formula, system, method, remark, result
monoclinic gallium(III) oxide, "F at the O position paired with Mg at the Ga position (FO–MgGa), charge 0, on the O site with 3 Ga at 1.84 to 1.94 Å and the Ga site with 6 O at 1.94 to 2.07 Å, atom: F with 2 Ga at 1.91 to 2.17 Å and 1 Mg at 2.11 Å, part of the defect", HSE06 ΔSCF on r2SCAN geometries, "such values missed their lab check, which had only other elements", core-level F 1s binding-energy shift (relative to F on O's site at charge +1) -0.30 eV
bare (100)-oriented germanium surface with asymmetric dimers in a primitive (2×2) pattern, "C atom (bonded to 3 H and C; one of 4 alike) of intact adsorbed SiH3(NiPr2), coverage 0.78 per nm²", r2SCAN on r2SCAN+rVV10 geometries, -, "Bader charge of C (ground state) 0.02 e; Bader charge of C (with the core hole, counting its charge) -1.09 e; adsorbate's gain of Bader electrons with the core hole (which overstates the charge transfer) 0.15; range of the initial-state C 1s shifts over the like atoms (highest less lowest) 0.16 eV"
wurtzite Al₀.₆₇Sc₀.₃₃N(0001) film sandwiched between Ti-terminated TiN(111) electrodes under short-circuit conditions, "8 cation planes thick, ordered alloy with zigzag chains of the rarer cation, rock-salt TiN strained to fit the film, single domain, with 1/3 O added for each outermost cation at its top interface, polarized toward the top interface", LDA on r2SCAN+rVV10 geometries, not checked against measurements; the electrode is strained by up to 5.6%, shift of the top interface's electron barrier from the stoichiometric interface's -0.21 eV
bare (0001)-oriented cobalt surface, "surface Co atom (bonded to 9 Co, and to N of the adsorbate; 0.2 Å above the adsorbate-free surface's top heavy atom; one of 2 alike) beside intact adsorbed N2O, coverage 1.19 per nm²", r2SCAN on r2SCAN+rVV10 geometries, "at best metastable, as a reacted form is lower", "Bader charge of Co (ground state) 0.22 e; Bader charge of Co (with the core hole, counting its charge) 0.08 e; local spin moment of Co (ground state) 1.85 μB; local spin moment of Co (with the core hole) 0.50 μB"